[optB88-vdW//r²SCAN+rVV10] amorphous HfO2 with 6.7 OH per nm², reaction HfCl4 → HfCl3* + Cl* at a full inhibitor layer of butyl(dimethylamino)dimethylsilane (bound by SiMe2(nBu)(NMe2) + H* → SiC6H15* + C2H7N; 2.5 per nm²), 1.19 nm² cell (remark: not checked against measurements; in the adsorbed product the ligand only bridges to the surface; one patch of a glass that a learned potential made; other bonds change too): reaction energy (from the separated reactants to the adsorbed products) = -1.42 eV